Calculated properties

crystal; space group; theory; remark; top zone-centre optical mode [cm^-1]
ordered Mg0.5Zn0.5S0.75Se0.25; P3m1, no. 156; DFT-PBEsol; without LO-TO splitting; 382
Ba2FeTaO6; Fm-3m, no. 225; MACE-MPA-0 (machine-learned potential); "not the ground state; without LO-TO splitting"; 737
CdPb3SSeTe2; Cm, no. 8; DFT (LDA); without LO-TO splitting; 218
NaHgSbS4; I-4, no. 82; DFT (r2SCAN); without LO-TO splitting; 374